RPBE//rev-vdW-DF2 gives splitting of AlH3(N(CH3)3)* into AlH3* and N(CH3)3* on the Mo(110) surface precovered with 8.0 Cl per nm² (surface cell area 1.12 nm²) (remark: the layer rearranges into a higher form than its reference, and a lower one may exist; it may split as it lands; the barrier may be too high, as the path starts above the reactants' lowest state; only an estimate, as no saddle converged) an activation barrier from the adsorbed reactant of 1.56 eV.
rev-vdW-DF2 predicts that the elementary step SiH3CH3* → SiH2CH3* + H* on the Si-terminated (111) surface of NiSi2 at a preadsorbed Si coverage of 15.6 nm⁻² (surface cell area 1.15 nm²) (remark: this method missed its lab check on clean surfaces' barriers) has an activation barrier from the adsorbed reactant of 0.81 eV, an energy of the transition state relative to the gas-phase reactant of 0.57 eV and an energy of the transition state less that on the clean surface, both relative to the gas of 0.12 eV.
RPBE//rev-vdW-DF2 predicts that the reaction SiH3N(C(CH3)(NCH3))(CH3)* → Me-amd* + SiH3* on Ni/Si-terminated NiSi(010) (axes b < a < c) (Me-amd: N,N'-dimethylacetamidinate) (remark: it probably has a faster way to split) has an activation barrier from the adsorbed reactant of 0.57 eV and an energy of the transition state relative to the gas-phase reactant of 0.07 eV.
RPBE//rev-vdW-DF2 gives cyclo[C(CH2)CCCHCH(O)]* → cyclo[C(CH)CCCHCH(O)]* + H* on Ir(100) an activation barrier from the adsorbed reactant of 1.02 eV.
RPBE//rev-vdW-DF2 gives the reaction Zr(CH3O)(MeCp)2(CH3)* → Zr(CH3O)(MeCp)2(CH2)* + H* on Si-terminated ZrSi2(021) (axes c < a < b) an activation barrier from the adsorbed reactant of 1.01 eV and an energy of the transition state relative to the gas-phase reactant of 1.07 eV.
rev-vdW-DF2 gives the Si2Cl6* → 2 SiCl3* step on the Si-terminated Mo3Si(110) surface at a precoverage of 3.0 CO per nm² (surface cell area 1.35 nm²) (remark: this method missed its lab check on clean surfaces' barriers; DFT didn't follow the whole path) an activation barrier from the adsorbed reactant of 0.53 eV.
optB88-vdW//rev-vdW-DF2 gives the reaction Rh(EtCp)(CO)2* → Rh(EtCp)(CO)* + CO* on Rh(111) precovered with 10.2 O per nm² (surface cell area 1.57 nm²) (remark: the same calculation in rev-vdW-DF2 missed its lab check on clean surfaces' barriers) an activation barrier from the adsorbed reactant of 0.25 eV, an energy of the transition state relative to the gas-phase reactant of -2.25 eV and an energy of the transition state less that on the clean surface, both relative to the gas of 1.12 eV.
optB88-vdW//rev-vdW-DF2 predicts that the reaction Ru(chd)(CO)3* → Ru(chd)(CO)2* + CO* on Ru(10-15) precovered with 1.2 chd per nm² (1.69 nm² cell, chd: 1,3-cyclohexadiene) (remark: the same calculation in rev-vdW-DF2 missed its lab check on clean surfaces' barriers; an adsorbed state may be short-lived) has an activation barrier from the adsorbed reactant of 0.26 eV.